We ran r²SCAN+rVV10 on AgZn$_2$InTe$_4$ in I$\bar{4}$2m and found that its lightest principal electron mass is 0.10 mₑ, its maximum directional electron effective mass is 0.11 mₑ, its energy separation to the next conduction band at the CBM is 1.29 eV, its minimum energy separation to the next conduction band for states near the CBM is 1.19 eV, its splitting between the spin-up and spin-down conduction band minima is 0.00 eV and its smallest principal effective mass of holes is 0.46 mₑ.
When BiAlSe3 in Ama2 is calculated with a calculation of effective masses (r²SCAN on HSE06+D3's structure, without spin-orbit coupling), the lightest principal electron mass is 0.20 mₑ, the maximum directional electron effective mass is 0.88 mₑ, the electron effective mass for density of states calculations is 0.48 mₑ, the energy separation to the next conduction band at the CBM is 0.61 eV, the minimum energy separation to the next conduction band for states near the CBM is 0.51 eV and the splitting between the spin-up and spin-down conduction band minima is 0.00 eV.
When BiAsTe$_3$ in P2$_1$/m is calculated with r²SCAN+rVV10, the lightest principal electron mass is 0.17 mₑ, the maximum directional electron effective mass is 0.92 mₑ, the energy separation to the next conduction band at the CBM is 0.90 eV, the minimum energy separation to the next conduction band for states near the CBM is 0.27 eV, the splitting between the spin-up and spin-down conduction band minima is 0.00 eV and the smallest principal effective mass of holes is 0.39 mₑ.
When MgBeTe$_2$ in I$\bar{4}$2d is calculated with DFT (r2SCAN), the lightest principal electron mass is 0.34 mₑ, the maximum directional electron effective mass is 0.56 mₑ, the energy separation to the next conduction band at the CBM is 0.78 eV, the minimum energy separation to the next conduction band for states near the CBM is 0.74 eV, the splitting between the spin-up and spin-down conduction band minima is 0.00 eV and the smallest principal effective mass of holes is 0.63 mₑ.
When AgAl$_3$As$_2$Te$_2$ in P$\bar{4}$m2 is calculated with r²SCAN+rVV10, the lightest principal electron mass is 0.28 mₑ, the maximum directional electron effective mass is 11.03 mₑ, the energy separation to the next conduction band at the CBM is 0.47 eV, the minimum energy separation to the next conduction band for states near the CBM is 0.19 eV, the splitting between the spin-up and spin-down conduction band minima is 0.00 eV and the smallest principal effective mass of holes is 0.48 mₑ.
We ran DFT (r2SCAN) on B1 calcium oxide and found that its lightest principal electron mass is 0.57 mₑ, its maximum directional electron effective mass is 0.57 mₑ, its energy separation to the next conduction band at the CBM is 4.64 eV, its minimum energy separation to the next conduction band for states near the CBM is 4.41 eV, its splitting between the spin-up and spin-down conduction band minima is 0.00 eV and its smallest principal effective mass of holes is 1.41 mₑ. When CaO (phase not stated) is measured, the electron mass is 0.5 m_e (700 K, Hall mobility).
We ran DFT (r2SCAN) on HgP in C2/m and found that its lightest principal electron mass is 0.14 mₑ, its maximum directional electron effective mass is 0.71 mₑ, its energy separation to the next conduction band at the CBM is 3.34 eV, its minimum energy separation to the next conduction band for states near the CBM is 1.05 eV, its splitting between the spin-up and spin-down conduction band minima is 0.00 eV and its smallest principal effective mass of holes is 0.26 mₑ.